Formula; Case; Theory; Remark; Result
amorphous multicomponent oxide with In, Ga and Zn cations in a mole ratio of 4:1:1; "O atom (bonded to 2 In and 1 Ga; 3.85 Å from the defect) at an O vacancy (charge +2; the missing O was bonded to 4 In; nearest metals In at 2.0 Å, In at 2.6 Å, In at 2.6 Å, In at 2.7 Å and In at 3.6 Å)"; LAK on r2SCAN geometries; "such values missed their lab check; a learned potential made the glass; includes a lasting rearrangement of the glass"; nuclear quadrupole coupling constant C_Q of ¹⁷O 5.52 MHz
amorphous In-Ga-Zn oxide (In:Ga:Zn = 5:1:6); "O atom (bonded to 2 In and 2 Zn; 3.33 Å from the defect) (the higher in coupling of 2 such) at an O vacancy (charge +2; the missing O was bonded to 2 In and 2 Zn; nearest metals In at 2.2 Å, Zn at 2.5 Å, Zn at 2.5 Å, Zn at 2.9 Å and Zn at 3.2 Å)"; LAK on r2SCAN geometries; "such values missed their lab check; a learned potential made the glass; includes a lasting rearrangement of the glass"; nuclear quadrupole coupling constant C_Q of ¹⁷O 3.30 MHz
amorphous ternary oxide containing indium and gallium in a mole ratio of 2 to 1; O atom (bonded to 3 In at 2.04 to 2.09 Å), defect-free, quenched sample 8; r2SCAN with semicore states; "such values missed their lab check; a learned potential made the glass"; nuclear quadrupole coupling constant C_Q of ¹⁷O 5.25 MHz
amorphous multicomponent oxide with In, Ga and Zn cations in a mole ratio of 2:3:1; "O atom (neighbours Ga at 1.82 Å (which has 4 O), In at 2.13 Å (5 O), In at 2.15 Å (6 O); 3.06 Å from the defect) at interstitial H (charge -1; as H on metal; nearest metals In at 1.9 Å, In at 2.0 Å, Ga at 2.7 Å, In at 3.1 Å and Zn at 3.2 Å)"; DFT (r2SCAN); "such values missed their lab check; a learned potential made the glass; usually not the lowest form at this charge; includes a lasting rearrangement of the glass"; "nuclear quadrupole coupling constant C_Q of ¹⁷O 4.84 MHz; η (EFG) 0.40"
amorphous ternary oxide containing gallium and zinc in a mole ratio of 1 to 5; "O atom (bonded to 1 Ga and 2 Zn; 2.99 Å from the defect) at interstitial H (charge +1; as a hydroxyl; nearest metals Ga at 2.4 Å, Zn at 2.4 Å, Zn at 2.5 Å, Ga at 2.6 Å and Zn at 2.7 Å)"; HSE06 on r2SCAN geometries; "such values missed their lab check; a learned potential made the glass"; nuclear quadrupole coupling constant C_Q of ¹⁷O 3.67 MHz
amorphous ternary oxide containing gallium and zinc in a mole ratio of 1 to 1; O atom (bonded to 2 Ga and 1 Zn at 1.82 to 1.93 Å), defect-free, quenched sample 5; r2SCAN with semicore states; "such values missed their lab check; a learned potential made the glass; the sign means little, as η is near 1"; nuclear quadrupole coupling constant C_Q of ¹⁷O 4.76 MHz
amorphous Ga2O3; "O atom (bonded to 3 Ga; 2.56 Å from the defect) at an O vacancy (charge +2; the missing O was bonded to 3 Ga; nearest metals Ga at 2.4 Å, Ga at 2.7 Å, Ga at 2.8 Å, Ga at 3.0 Å and Ga at 3.0 Å)"; HSE06 on r2SCAN geometries; "such values missed their lab check; a learned potential made the glass"; nuclear quadrupole coupling constant C_Q of ¹⁷O 3.58 MHz
amorphous multicomponent oxide with In, Ga and Zn cations in a mole ratio of 5:1:3; "O atom (neighbours Zn at 1.90 Å (which has 4 O), In at 2.07 Å (5 O), In at 2.11 Å (5 O); 2.89 Å from the defect) at an O vacancy (charge +2; the missing O was bonded to 3 In and 1 Zn; nearest metals Zn at 2.1 Å, In at 2.5 Å, In at 2.6 Å, In at 2.8 Å and Zn at 3.1 Å)"; DFT (r2SCAN); "such values missed their lab check; a learned potential made the glass; includes a lasting rearrangement of the glass"; "nuclear quadrupole coupling constant C_Q of ¹⁷O 4.54 MHz; η (EFG) 0.34"
amorphous multicomponent oxide with In, Ga and Zn cations in a mole ratio of 1:4:1; "O atom (bonded to 1 In and 2 Ga; 3.34 Å from the defect) at interstitial H (charge -1; as a hydroxyl; nearest metals Zn at 2.4 Å, Ga at 2.4 Å, Ga at 2.4 Å, Ga at 2.5 Å and Ga at 2.7 Å)"; HSE06 on r2SCAN geometries; "such values missed their lab check; a learned potential made the glass; metals trap two of the electrons, and in HSE06 such forms are almost never as stable as charge +1; includes a lasting rearrangement of the glass"; nuclear quadrupole coupling constant C_Q of ¹⁷O 5.76 MHz
amorphous In-Zn oxide (In:Zn = 1:2); "O atom (bonded to 4 Zn; 3.81 Å from the defect) at interstitial H (charge -1; as a hydroxyl; nearest metals In at 2.4 Å, Zn at 2.5 Å, Zn at 2.5 Å, In at 2.6 Å and Zn at 3.4 Å)"; LAK on r2SCAN geometries; "such values missed their lab check; a learned potential made the glass; it may ionize in a larger cell; metals trap two of the electrons, and in HSE06 such forms are almost never as stable as charge +1"; nuclear quadrupole coupling constant C_Q of ¹⁷O -2.50 MHz
amorphous InGaZnO4 generated with a cooling rate of 3 K/ps; "O atom (bonded to 1 In, 1 Ga and 2 Zn; 2.45 Å from the defect) at interstitial H (charge +1; as a hydroxyl; nearest metals In at 2.6 Å, In at 2.6 Å, In at 2.6 Å, Zn at 2.7 Å and Zn at 3.0 Å)"; LAK on r2SCAN geometries; "such values missed their lab check; a learned potential made the glass"; nuclear quadrupole coupling constant C_Q of ¹⁷O 4.29 MHz
amorphous multicomponent oxide with In, Ga and Zn cations in a mole ratio of 1:3:2; O atom (bonded to 1 Ga and 3 Zn at 1.87 to 2.19 Å), defect-free, quenched sample 8; LAK on r2SCAN geometries; "such values missed their lab check; a learned potential made the glass"; nuclear quadrupole coupling constant C_Q of ¹⁷O -3.03 MHz
amorphous ternary oxide containing indium and gallium in a mole ratio of 1 to 5; "O atom (bonded to 1 In and 2 Ga; 3.10 Å from the defect) at interstitial H (charge +1; as a hydroxyl; nearest metals Ga at 2.4 Å, In at 2.6 Å, Ga at 2.7 Å, Ga at 2.9 Å and Ga at 3.0 Å)"; DFT (r2SCAN); "such values missed their lab check; a learned potential made the glass"; "nuclear quadrupole coupling constant C_Q of ¹⁷O 5.82 MHz; η (EFG) 0.09"
amorphous ternary oxide containing gallium and zinc in a mole ratio of 5 to 1; O atom (bonded to 2 Ga and 1 Zn at 1.81 to 2.02 Å), defect-free, quenched sample 8; LAK on r2SCAN geometries; "such values missed their lab check; a learned potential made the glass"; nuclear quadrupole coupling constant C_Q of ¹⁷O 5.16 MHz
amorphous In-Ga oxide (In:Ga = 3:1); O atom (bonded to 2 In and 1 Ga at 1.84 to 2.21 Å), defect-free, quenched sample 5; r2SCAN with semicore states; "such values missed their lab check; a learned potential made the glass"; nuclear quadrupole coupling constant C_Q of ¹⁷O 4.11 MHz
amorphous ternary oxide containing indium and zinc in a mole ratio of 1 to 5; "O atom (bonded to 4 Zn; 3.37 Å from the defect) at an O vacancy (charge 0; the missing O was bonded to 4 Zn; nearest metals Zn at 1.7 Å, Zn at 1.7 Å, Zn at 1.8 Å, Zn at 2.4 Å and Zn at 3.2 Å)"; DFT (r2SCAN); "such values missed their lab check; a learned potential made the glass"; "nuclear quadrupole coupling constant C_Q of ¹⁷O -2.34 MHz; η (EFG) 0.77"